First-principles data

According to DFT (r2SCAN), LaAgSeTe (space group No. 166) has an electron effective mass m* of 0.66 m0.
According to rVV10, In4GaP5 (space group R3m) has an electron effective mass m* of 0.05 m0.
At the DFT (LDA) level, Al8PAs6Sb (space group No. 160) shows an electron effective mass m* of 0.37 m0.
According to DFT-PBEsol, Ba2Ag2SeTeF2 (space group No. 99) has an electron effective mass m* of 0.27 m0.